Calculated properties

Compound, Space group, System, Theory, Remark, Formation energy [eV per atom], observed
GaInP2, P3m1, -, PBEsol+D3(BJ), -, -0.22, -
Co3Ho3As5, C2/m, -, GGA-PBE, -, -0.67, -
WCrN2, P3m1, "ordered, space group P3m1, 6% unlike pairs", GGA-PBEsol, -, -0.77, -
Ca3Fe4Ge4, I-42m, -, GGA-PBE, -, -0.36, -
WC-type NbN, -, -, r²SCAN, -, -1.33, NbN (phase not stated): formation enthalpy = -235.1 kJ/mol (298 K)
Zn6MgO7, C2/m, -, GGA-PBEsol, -, -1.59, -
WPtS4, R3m, -, GGA-PBE, doubtful: it includes the strain energy of another functional's geometry, -0.27, -
NbRuCN, P3m1, -, WC, doubtful: it includes the strain energy of another functional's geometry, -0.30, -
Ti2W3, C2/m, -, GGA-PBEsol, -, -0.06, -
Ni2LaBaO6, P4/mmm, -, GGA-PBE, -, -1.82, -
Ti3ZrSi8, Cm, -, GGA-PBE, -, -0.57, -
HfSr2Si2O8, P4bm, -, GGA-PBE, -, -2.98, -
CuSbF2Cl2, Pmn21, -, SevenNet-l3i5+D3(BJ) (machine-learned potential), -, -1.28, -
InGa2AlSb4, R3m, -, PBE+D3(BJ), doubtful: it includes the strain energy of another functional's geometry, -0.06, -
Cu4Cl3Br, P4/mmm, -, PW91, doubtful: it includes the strain energy of another functional's geometry, -0.15, -
Hf2BaSrO6, P4/mmm, -, GGA-PBEsol, -, -3.48, -
TaVSe5, I4mm, -, LDA, doubtful: it includes the strain energy of another functional's geometry, -0.06, -
Mo2Se3Te, -, free-standing 2D crystal, rSCAN, doubtful: it includes the strain energy of another functional's geometry, -0.63, -
Al4Ga2As3Sb3, Cm, -, PET-OMAD-S (machine-learned potential), -, -0.23, -
AlGaNAs, P3m1, -, GGA-PBEsol, -, -0.26, -
PbCaTi2O6, I-42m, -, TPSS, -, -2.78, -
ZnPbSSe, P3m1, -, PET-OMat-S (machine-learned potential), -, -0.52, -
MoTi, Cmmm, -, optB88-vdW, -, -0.11, -
PdNiGe, P4/nmm, -, RPBE, doubtful: it includes the strain energy of another functional's geometry, -0.42, -